Calculated properties

## ZrSnS<sub>2</sub>Se<sub>2</sub>, 2D sheet, -3% biaxial strain in its plane
DFT-HSE06 results
theoretical lowest direct band-gap energy E<sub>dir</sub>: 1.244 eV

## CdZnIn<sub>4</sub>O<sub>8</sub> (F-43m, no. 216), +2% biaxial strain in the (110) plane, other dimensions held
DFT-PBEsol results
⟨d<sub>NN</sub>⟩: 2.150 Å
smallest first-neighbour distance of zinc: 2.085 Å
longest Zn bond length in the first coordination shell: 2.116 Å

## enargite (Cu<sub>3</sub>AsS<sub>4</sub>), +0.8% biaxial strain in the (001) plane
DFT-r2SCAN results
longest S bond length in the first coordination shell: 2.317 Å
lattice strain Δd/d<sub>0</sub> of the (001) planes: -0.415 %

## GaCu2Zn (P4/mmm)
DFT-PBE results
incompressibility: 108 GPa